Within a learned potential, on a structure that the potential relaxed and DFT didn't, Y3BeSiPS6 (P63) is found to have a MLIP-relaxed volume (no DFT relaxation) of 20.11 A^3/atom, a ΔE_f with both energy and relaxation from an ML potential instead of DFT of -1.741 eV/atom and a machine-learned force field energy above the hull of competing phases (MLFF-optimised geometry, not optimised by DFT) of 76 meV atom⁻¹. Within a learned potential, on a structure that the potential relaxed and DFT didn't, Li₂CoGaGe (R3m) is found to have a MLIP-relaxed volume (no DFT relaxation) of 12.98 A^3/atom, a ΔE_f with both energy and relaxation from an ML potential instead of DFT of -0.294 eV/atom and a machine-learned force field energy above the hull of competing phases (MLFF-optimised geometry, not optimised by DFT) of 57 meV atom⁻¹. Within a learned potential, on a structure that the potential relaxed and DFT didn't, LiTlBF₅ (P-1) is found to have a MLIP-relaxed volume (no DFT relaxation) of 15.54 A^3/atom, a ΔE_f with both energy and relaxation from an ML potential instead of DFT of -2.834 eV/atom and a machine-learned force field energy above the hull of competing phases (MLFF-optimised geometry, not optimised by DFT) of 70 meV atom⁻¹. Within a learned potential, on a structure that the potential relaxed and DFT didn't, TlPdSb₂O₈ (P-1) is found to have a MLIP-relaxed volume (no DFT relaxation) of 11.83 A^3/atom, a ΔE_f with both energy and relaxation from an ML potential instead of DFT of -1.163 eV/atom and a machine-learned force field energy above the hull of competing phases (MLFF-optimised geometry, not optimised by DFT) of 41 meV atom⁻¹.